First-principles data

diamond cubic silicon (space group Fd3̄m, #227), Siᵢ–Bi_Si pair, overall spin moment 0 μB when the defect charge is +3, 1 μB when it is +2 by DD-r²SCAN (remark: one charge is never the lowest (negative U); the pair isn't bound at some charges; such values missed their lab check) => relaxation energy in charge state +3, from the equilibrium geometry of charge state +2 0.35 eV, Huang–Rhys factor in charge state +3, starting from the geometry of charge state +2 18, effective vibrational energy ħΩ of the charge +3 state along the +3/+2 configuration coordinate 19 meV, relaxation energy in charge state +2, from the equilibrium geometry of charge state +3 0.20 eV, Huang–Rhys factor in charge state +2, starting from the geometry of charge state +3 10, effective vibrational energy ħΩ of the charge +2 state along the +3/+2 configuration coordinate 19 meV
α-alumina (space group R3̄c, #167), Hᵢ–Mg_Al pair, total magnetic moment 0 μB for q = 0 and 1 μB for q = -1, metastable configuration at q = 0 by DD-r²SCAN (remark: one charge is never the lowest (negative U); from an extrapolated curve; such values missed their lab check) => relaxation energy in charge state -1, from the equilibrium geometry of charge state 0 4.67 eV
monoclinic hafnium oxide (space group P2₁/c, #14), Ta_Hf–Sn_Hf pair, total magnetic moment 0 μB for q = -1 and 1 μB for q = -2, metastable configuration at q = -1 by HSE06 (remark: such values missed their lab check) => relaxation energy in charge state -1, from the equilibrium geometry of charge state -2 0.88 eV, Huang–Rhys factor in charge state -1, starting from the geometry of charge state -2 17, effective vibrational energy ħΩ of the charge -1 state along the -1/-2 configuration coordinate 42 meV, relaxation energy in charge state -2, from the equilibrium geometry of charge state -1 0.84 eV, Huang–Rhys factor in charge state -2, starting from the geometry of charge state -1 17, effective vibrational energy ħΩ of the charge -2 state along the -1/-2 configuration coordinate 40 meV
ordered Hf₀.₅Zr₀.₅O₂ (space group Pc, #7), Ta_Hf defect, overall spin moment 0 μB when the defect charge is -3, 1 μB when it is -4 by DD-r²SCAN (remark: such values missed their lab check) => relaxation energy in charge state -3, from the equilibrium geometry of charge state -4 1.23 eV, Huang–Rhys factor in charge state -3, starting from the geometry of charge state -4 58, effective vibrational energy ħΩ of the charge -3 state along the -3/-4 configuration coordinate 17 meV, effective vibrational energy ħΩ of the charge -4 state along the -3/-4 configuration coordinate 14 meV
tetragonal strontium titanate, Zn_Ti defect, overall spin moment 0 μB when the defect charge is 0, 1 μB when it is -1 by DD-r²SCAN (remark: one charge is never the lowest (negative U); depends on the cell's size; may include a distortion of the host itself; from an extrapolated curve; such values missed their lab check) => relaxation energy in charge state 0, from the equilibrium geometry of charge state -1 2.90 eV, relaxation energy in charge state -1, from the equilibrium geometry of charge state 0 4.15 eV
wurtzite AlN (space group P63mc), Ge on Al's site next to a vacancy of N, net spin 0 μB at charge +2 and 1 μB at charge +1 by r2SCAN (remark: such values missed their lab check) => relaxation energy in charge state +2, from the equilibrium geometry of charge state +1 0.90 eV, Huang–Rhys factor in charge state +2, starting from the geometry of charge state +1 27, effective vibrational energy ħΩ of the charge +2 state along the +2/+1 configuration coordinate 28 meV, relaxation energy in charge state +1, from the equilibrium geometry of charge state +2 1.01 eV, Huang–Rhys factor in charge state +1, starting from the geometry of charge state +2 26, effective vibrational energy ħΩ of the charge +1 state along the +2/+1 configuration coordinate 34 meV
hexagonal lanthanum oxide, Sr_La defect, overall spin moment 2 μB when the defect charge is +1, 1 μB when it is 0 by HSE06 (remark: the same atoms are lower as another defect; from an extrapolated curve; such values missed their lab check) => relaxation energy in charge state +1, from the equilibrium geometry of charge state 0 0.99 eV, Huang–Rhys factor in charge state +1, starting from the geometry of charge state 0 39
cubic yttrium oxide (space group Ia3̄, #206), vanadium atom occupying an Y lattice site, 6-coordinate Y site, mean Y–O bond length 2.28 Å, spin-only moments 2 μB (charge 0) and 3 μB (charge -1) by HSE06 (remark: such values missed their lab check) => relaxation energy in charge state 0, from the equilibrium geometry of charge state -1 1.30 eV, Huang–Rhys factor in charge state 0, starting from the geometry of charge state -1 23, effective vibrational energy ħΩ of the charge 0 state along the 0/-1 configuration coordinate 54 meV, relaxation energy in charge state -1, from the equilibrium geometry of charge state 0 1.26 eV, Huang–Rhys factor in charge state -1, starting from the geometry of charge state 0 24, effective vibrational energy ħΩ of the charge -1 state along the 0/-1 configuration coordinate 48 meV
zinc-blende GaAs (space group F-43m), Sb on Ga's site, net spin 1 μB at charge +1 and 0 μB at charge 0 by HISS (remark: such values missed their lab check) => relaxation energy in charge state +1, from the equilibrium geometry of charge state 0 0.18 eV, Huang–Rhys factor in charge state +1, starting from the geometry of charge state 0 17, effective vibrational energy ħΩ of the charge +1 state along the +1/0 configuration coordinate 10 meV, relaxation energy in charge state 0, from the equilibrium geometry of charge state +1 0.15 eV, Huang–Rhys factor in charge state 0, starting from the geometry of charge state +1 13, effective vibrational energy ħΩ of the charge 0 state along the +1/0 configuration coordinate 10 meV
α-quartz silica (space group P3₂21, #154), Hf_Si–F_O pair, total magnetic moment 1 μB for q = 0 and 0 μB for q = -1, metastable configuration at q = 0 by HISS (remark: one charge is never the lowest (negative U); it has rearranged away from the named sites; such values missed their lab check) => relaxation energy in charge state 0, from the equilibrium geometry of charge state -1 2.04 eV, relaxation energy in charge state -1, from the equilibrium geometry of charge state 0 3.37 eV
beta-silicon carbide, Rh_Si defect, overall spin moment 0 μB when the defect charge is +1, 1 μB when it is 0 by HSE06 (remark: such values missed their lab check) => relaxation energy in charge state +1, from the equilibrium geometry of charge state 0 0.31 eV, Huang–Rhys factor in charge state +1, starting from the geometry of charge state 0 4.5, effective vibrational energy ħΩ of the charge +1 state along the +1/0 configuration coordinate 59 meV, relaxation energy in charge state 0, from the equilibrium geometry of charge state +1 0.32 eV, Huang–Rhys factor in charge state 0, starting from the geometry of charge state +1 4.5, effective vibrational energy ħΩ of the charge 0 state along the +1/0 configuration coordinate 62 meV
tetragonal germanium dioxide, Vac_Ge defect, overall spin moment 2 μB when the defect charge is 0, 1 μB when it is -1 by HISS (remark: the same atoms are lower as another defect; such values missed their lab check) => relaxation energy in charge state 0, from the equilibrium geometry of charge state -1 1.33 eV, Huang–Rhys factor in charge state 0, starting from the geometry of charge state -1 29, effective vibrational energy ħΩ of the charge 0 state along the 0/-1 configuration coordinate 40 meV, relaxation energy in charge state -1, from the equilibrium geometry of charge state 0 1.63 eV, Huang–Rhys factor in charge state -1, starting from the geometry of charge state 0 34, effective vibrational energy ħΩ of the charge -1 state along the 0/-1 configuration coordinate 43 meV
monoclinic zirconia, Cᵢ defect, total magnetic moment 0 μB for q = +4 and 1 μB for q = +3, metastable configuration at q = +4 by r2SCAN (remark: one charge is never the lowest (negative U); such values missed their lab check) => relaxation energy in charge state +4, from the equilibrium geometry of charge state +3 2.03 eV, Huang–Rhys factor in charge state +4, starting from the geometry of charge state +3 42, effective vibrational energy ħΩ of the charge +4 state along the +4/+3 configuration coordinate 45 meV, relaxation energy in charge state +3, from the equilibrium geometry of charge state +4 1.63 eV, Huang–Rhys factor in charge state +3, starting from the geometry of charge state +4 29, effective vibrational energy ħΩ of the charge +3 state along the +4/+3 configuration coordinate 52 meV
zinc-blende gallium phosphide (space group F4̄3m, #216), Ga_P defect, overall spin moment 2 μB when the defect charge is 0, 1 μB when it is -1 by DD-r²SCAN (remark: the spin is unsure; such values missed their lab check) => relaxation energy in charge state 0, from the equilibrium geometry of charge state -1 0.24 eV, Huang–Rhys factor in charge state 0, starting from the geometry of charge state -1 12, effective vibrational energy ħΩ of the charge 0 state along the 0/-1 configuration coordinate 19 meV, relaxation energy in charge state -1, from the equilibrium geometry of charge state 0 0.28 eV, Huang–Rhys factor in charge state -1, starting from the geometry of charge state 0 12, effective vibrational energy ħΩ of the charge -1 state along the 0/-1 configuration coordinate 22 meV
cubic diamond (carbon), Y_C defect, overall spin moment 1 μB when the defect charge is 0, 0 μB when it is -1 by r2SCAN (remark: such values missed their lab check) => relaxation energy in charge state 0, from the equilibrium geometry of charge state -1 0.41 eV, Huang–Rhys factor in charge state 0, starting from the geometry of charge state -1 15, effective vibrational energy ħΩ of the charge 0 state along the 0/-1 configuration coordinate 27 meV, relaxation energy in charge state -1, from the equilibrium geometry of charge state 0 0.39 eV, Huang–Rhys factor in charge state -1, starting from the geometry of charge state 0 21, effective vibrational energy ħΩ of the charge -1 state along the 0/-1 configuration coordinate 18 meV